Simulation summary

Within DD-PBE0 on HSE06 geometries, nitrogen at the oxygen position next to nitrogen at the oxygen position in rutile GeO$_{2}$ (charge +1, spin 1/2, about C1 symmetry, nucleus: Ge with 5 O at 1.87 to 1.89 Å and 1 N at 2.08 Å, 3.11 Å from the atom with the most spin) (remark: this charge is never the stable one; the sign means little, as η is near 1) is found to have a nuclear quadrupole coupling constant C$_{Q}$ of ⁷³Ge of 19.7 MHz.